Simulation summary

S migration by the interstitial mechanism in Ti2N (P42/mnm) (at rest S takes a site of N and pushes that atom out, in the fastest direction, along [001], under 1 bar of S2, as if the solution stayed dilute and no compound formed) was studied in RPBE + harmonic transition-state theory on rescaled r2SCAN geometries and vibrations (remark: not checked against measurements; the lowest interstitial has a host atom off its site, which may take a high barrier to reach; in the undisturbed crystal it would dissolve less, bind to vacancies more strongly and perhaps move faster; one saddle of the network is mostly a move of host atoms, with an assumed prefactor; reaching this path from the most stable site may cost more), where its log10 permeability in atoms/(m·s) at 400 °C equals 13.9 and its log10 permeability in atoms/(m·s) at 800 °C equals 15.0.